Calculated properties

At the r²SCAN+rVV10 level, Mo₂KO₂F₉ [P2/c] shows an electron mass (at 2° from a) of 9.4 m_e and an electron mass (along b) of 30 m_e.
According to r²SCAN+rVV10, cesium dysprosium thulium selenide (Cs₂DyTmSe₄) [P2/m] has an electron mass (along b) of 0.41 m_e, an electron mass (along a) of 0.43 m_e and an electron mass (normal to the ab plane) of 0.55 m_e.
According to r²SCAN+rVV10, strontium aluminum selenide (SrAl₄Se₇) [Pmn2₁] has an electron mass (along a) of 0.24 m_e, an electron mass (along c) of 0.85 m_e and an electron mass (along b) of 1.6 m_e.
According to r²SCAN+rVV10, Te₄O₉ [R3̄] has an electron mass (in the ab plane) of 0.90 m_e and an electron mass (along c) of 2.1 m_e.
According to r²SCAN+U, BiMnB₂O₆ [P1̄] has an electron mass (at 19° from c) of 1.1 m_e, an electron mass (at 6° from b) of 2.2 m_e and an electron mass (at 19° from the normal to the bc plane) of 9.4 m_e.
At the r²SCAN+rVV10 level, Rb₃HS [P1̄] shows an electron mass (at 16° from a) of 0.60 m_e, an electron mass (at 14° from [110]) of 1.1 m_e and an electron mass (at 2° from the normal to the ab plane) of 4.7 m_e.
At the r²SCAN+rVV10 level, C₁₀H₁₄LiN₅O₃ [P1̄] shows an electron mass (at 4° from [101]) of 20 m_e.
At the r²SCAN+rVV10 level, C₁₆H₂₆Cl₂N₄O₄Pt [P1̄] shows an electron mass (at 5° from c) of 1.6 m_e, an electron mass (at 19° from b) of 16 m_e and an electron mass (at 2° from the normal to the bc plane) of 38 m_e.
At the r²SCAN+U level, calcium manganese oxide (Ca₅MnO₆) [C2/m] shows an electron mass (along b) of 0.69 m_e, an electron mass (at 5° from a) of 0.70 m_e and an electron mass (at 5° from the normal to the ab plane) of 0.88 m_e.
According to r²SCAN+rVV10, lithium lead ruthenium chloride (Li₂PbRuCl₈) [P1̄] has an electron mass (along c) of 1.9 m_e and an electron mass (at 18° from [1−10]) of 33 m_e.
At the r²SCAN+U level, Ca2CrAsO6 [P21/m] shows an electron mass (along a) of 0.78 m_e, an electron mass (along c) of 0.82 m_e and an electron mass (along b) of 2.3 m_e.
At the r2SCAN meta-GGA level, lanthanum ytterbium copper oxide (La₃YbCu₂O₈) [P4mm] shows an electron mass (in the ab plane) of 0.52 m_e.